Within HSE06, F on O's site in Li4SeO5 (C2/c) (site 8f at 0.18 0.33 0.66) is found to have a transition level above valence band (+1/0) of 3.23 eV, a transition level below conduction band (+1/0) of 1.58 eV, a transition level above valence band (0/-1) of 3.61 eV and a transition level below conduction band (0/-1) of 1.19 eV. Within r2SCAN+rVV10, Ca2CdI6 (calcium cadmium iodide) (C2/m, No. 12) is found to have a calculated band gap of 2.88 eV. The (103) surface of SmRuSi (samarium ruthenium silicide) (P4/nmm, No. 129) (terminated by Si (out of RuSi) over Sm, Ru (out of RuSi) and RuSi) was studied in r²SCAN, where its outer atoms move out from slab middle (Si) equals -0.22 Å. A chemically disordered alloy of MnIr0.5Ga0.5 (P4/mmm, No. 123) was studied in r²SCAN, where its mixing energy equals 10.4 meV/atom, its interaction parameter equals 0.083 eV per shared site, its net spin moment equals 0.00 μB/atom, its density equals 10.78 g/cm³ and its volume above Vegard's law equals 3.5 %. Within r2SCAN with HSE06 band edges, interstitial H in CdAl4As4Se (R3m) (in the growth that favours it most) is found to have a formation energy with Fermi level at valence band top (charge +1) of 0.70 eV, a formation energy with Fermi level at valence band top (charge 0) of 2.76 eV and a formation energy with Fermi level at valence band top (charge -1) of 2.96 eV. Within r²SCAN, a chemically disordered alloy of Pd0.254Pt0.746 (Fm-3m, No. 225) is found to have a volume of 15.2 Å³ per atom. Within r²SCAN, the (110) surface of Mn3SnN antiperovskite (terminated by a half-occupied layer of Mn over MnSnN) is found to have a moment within spheres of topmost atoms (Mn) of 3.45 μB. Within r2SCAN with HSE06 band edges, interstitial As in Al7BN8 (Cm) is found to have a unpaired electrons (charge -2) of 1. The titanium-fluorine pair (Ti_Hf–F_O) in HfSiO4 (I41/amd, No. 141) was studied in HSE06 (remark: some electrons of F_O–Ti_Hf(-4) may be the host's own; shallow levels aren't counted), where its lowest stable charge equals -4 e. Within r2SCAN+rVV10 with HSE06 band edges, antimony substituting for selenium in In3AsSe3 (Cm, No. 8) (site 2a at 0.68 0 0.53, in the growth that favours it most) (remark: further charges may be stable) is found to have a formation energy with Fermi level in mid gap of 0.89 eV. The (110) surface of BiNiO3 (bismuth nickel oxide) (P21/m, No. 11) (terminated by O over Bi2O, from the bulk band edges) was studied in r2SCAN+U, where its electron affinity equals 3.99 eV. The (010) surface of intermetallic Mg3TaRh4 (Pmmm, No. 47) (terminated by Mg2Rh2 over MgTaRh2) was studied in r²SCAN, where its work function equals 4.04 eV.